Simulation summary

| crystal | symmetry | system | theory | remark | result |
|---|---|---|---|---|---|
| PtBaTe | P-6m2, no. 187 | - | optB86b-vdW | - | density of states within about 0.2 eV of the Fermi energy 0.119 states/eV per atom |
| W2TaB6 | R-3m, no. 166 | -1.5% uniaxial strain along [11-20], other dimensions held | WC | - | density of states within about 0.2 eV of the Fermi energy 0.301 states/eV per atom |
| ZrInZn2 | P4/mmm | - | PBEsol | - | density of states within about 0.2 eV of the Fermi energy 0.346 states/eV per atom; G_VRH 64.93 GPa; E_Hill 161.4 GPa; C11 182.1 GPa; C12 71.24 GPa; C13 68.77 GPa |
| W2N | P6_3/mmc, no. 194 | - | revTPSS | - | density of states within about 0.2 eV of the Fermi energy 0.631 states/eV per atom |
| Pt2Ta | Cmcm, no. 63 | - | LDA | - | density of states within about 0.2 eV of the Fermi energy 0.417 states/eV per atom |
| Ti2Se | P6_3/mmc, no. 194 | -3.6% biaxial strain in the (0001) plane, other dimensions held | OFR2 | - | density of states within about 0.2 eV of the Fermi energy 0.509 states/eV per atom; energy relative to the unstrained structure 40.84 meV atom⁻¹; average in-plane stress (tensile positive) -10.95 GPa |
| InScLa | P4/nmm, no. 129 | - | HISS | - | density of states within about 0.2 eV of the Fermi energy 1.123 states/eV per atom |
| Y3PBi2 | P-3m1, no. 164 | - | PBEsol | - | density of states within about 0.2 eV of the Fermi energy 0.239 states/eV per atom |
| Ga3Ru2 | I4/mmm, no. 139 | - | HSE06 | doubtful | density of states within about 0.2 eV of the Fermi energy 0.262 states/eV per atom |
| CaNi2GaSi | I4mm | - | rMS-RPBEl | - | density of states within about 0.2 eV of the Fermi energy 0.611 states/eV per atom |
| Sn2NiCo2 | R3m, no. 160 | - | r2SCAN+rVV10 | - | density of states within about 0.2 eV of the Fermi energy 0.662 states/eV per atom |
| Au2Na3I | P4/mmm, no. 123 | - | HSE06 | - | density of states within about 0.2 eV of the Fermi energy 0.108 states/eV per atom |
| NiCo3Fe2 | C2/m, no. 12 | - | SOGGA11 | - | density of states within about 0.2 eV of the Fermi energy 1.022 states/eV per atom; spin polarisation of the electronic states near the Fermi level -66.16 %; max. atomic spin moment ms 2.621 Bohr magnetons |
| NbBrCl | P3m1 | - | HSE06+D3(BJ) | - | density of states within about 0.2 eV of the Fermi energy 0.344 states/eV per atom; average Fermi velocity 6.459 10⁵ m/s |
| Lu2PtAl3 | R-3m | - | r²SCAN | - | density of states within about 0.2 eV of the Fermi energy 0.535 states/eV per atom; orientationally averaged unscreened plasma frequency 4.647 eV; unscreened plasma energy in the basal plane 4.471 eV; intraband plasma energy for polarisation parallel to the c axis 4.979 eV; ρ0λ averaged over transport directions 12.83 10⁻¹⁶ Ω m²; ρλ perpendicular to the c-axis 14.07 10⁻¹⁶ Ω m² |
| HfTi2Ga3 | P-3m1 | - | HSE06 | - | density of states within about 0.2 eV of the Fermi energy 0.606 states/eV per atom |
| HfMoS3Te | P3m1 | at 3 GPa | HSE12s | - | density of states within about 0.2 eV of the Fermi energy 0.462 states/eV per atom |
| Ga2Ag2Se3Te | R3m, no. 160 | - | rVV10 | - | density of states within about 0.2 eV of the Fermi energy 0.523 states/eV per atom |
| V2NbC2 | R-3m, no. 166 | - | r2SCAN-L | - | density of states within about 0.2 eV of the Fermi energy 0.534 states/eV per atom |
| Au2TiHf | P4mm, no. 99 | - | r2SCAN+SOC | - | density of states within about 0.2 eV of the Fermi energy 0.492 states/eV per atom; average Fermi velocity 4.490 10⁵ m/s |
| Au2ScMg | P6_3/mmc, no. 194 | - | LDA | - | density of states within about 0.2 eV of the Fermi energy 0.637 states/eV per atom; ΔE relative to Fm-3m 58.91 meV atom⁻¹ |
| RhCu4 | I4/mmm | - | LDA | - | density of states within about 0.2 eV of the Fermi energy 0.797 states/eV per atom |
| Mo3V3Ge2 | R32, no. 155 | - | AM05 | - | density of states within about 0.2 eV of the Fermi energy 0.414 states/eV per atom |
| In2Cu2Co2TiZr | P-4m2, no. 115 | +1.6% biaxial strain in the (110) plane | r²SCAN | - | density of states within about 0.2 eV of the Fermi energy 0.889 states/eV per atom; energy relative to the unstrained structure 4.197 meV atom⁻¹; average in-plane stress (tensile positive) 2.770 GPa |